PbSnO2 (No. 129) was studied in r²SCAN+rVV10, where its formation energy equals -1.34 eV per atom.

Cs2Ni3S4 (P63/mmc) was studied in r²SCAN+rVV10, where its formation energy equals -0.91 eV per atom.

Within r²SCAN+U, CrF2 (P-1) is found to have a formation energy of -2.66 eV per atom. In experiments on CrF2 (P21/c), the formation enthalpy is -757 kJ/mol (298 K).

Ba2CaAl3Si3 (P63/mcm) was studied in r2SCAN meta-GGA, where its formation energy equals -0.43 eV per atom.

Na2Ta3Se9 (No. 44) was studied in r2SCAN meta-GGA, where its formation energy equals -0.90 eV per atom.

NaAuO2 (No. 12) was studied in HSE06 hybrid DFT, where its formation energy equals -0.72 eV per atom.

TiTcI2Cl6 (No. 65) was studied in r²SCAN+rVV10, where its formation energy equals -1.16 eV per atom.

Cs4Au6S5 (No. 157) was studied in r²SCAN+rVV10, where its formation energy equals -0.74 eV per atom.

Within r²SCAN+D4, LuBiTe2S (No. 62) is found to have a formation energy of -1.09 eV per atom.

Tl3ScF6 (Imm2) was studied in r2SCAN meta-GGA, where its formation energy equals -2.83 eV per atom.

Within r²SCAN+rVV10, (H3O)KSO4 (No. 9) is found to have a formation energy of -1.47 eV per atom.

KCd4As3 (No. 166) was studied in r²SCAN+rVV10, where its formation energy equals -0.34 eV per atom.

Ca2Pt3Ga (No. 166) was studied in r2SCAN meta-GGA, where its formation energy equals -1.05 eV per atom.

CaFeF6 (P42/mcm) was studied in r²SCAN+U, where its formation energy equals -2.89 eV per atom.

Within DFT (PBE), LiZr5Sn3 (No. 193) is found to have a formation energy of -0.46 eV per atom.

KNa2ZnH5 (No. 140) was studied in r2SCAN meta-GGA, where its formation energy equals -0.26 eV per atom.

Sr2ScRuO6 (No. 11) was studied in r2SCAN meta-GGA, where its formation energy equals -2.74 eV per atom.

Within r²SCAN+rVV10, HfSnCl6 (No. 148) is found to have a formation energy of -1.80 eV per atom.

Zn2BeMoN4 (No. 31) was studied in HSE06 hybrid DFT, where its formation energy equals -0.38 eV per atom.

Within r2SCAN meta-GGA, WFeP2 (No. 11) (nonmagnetic calculation) is found to have a formation energy of -0.33 eV per atom.

Mn5Fe2O4S4 (No. 119) was studied in r2SCAN meta-GGA, where its formation energy equals -1.27 eV per atom.

defect chalcopyrite MgGa2Se4 was studied in DFT (PBE), where its formation energy equals -0.79 eV per atom.

Within DFT (PBE), HfFeRu4Ge2 (No. 141) is found to have a formation energy of -0.37 eV per atom.

ZnMn4S8 (F-43m) was studied in DFT (PBEsol), where its formation energy equals -0.65 eV per atom.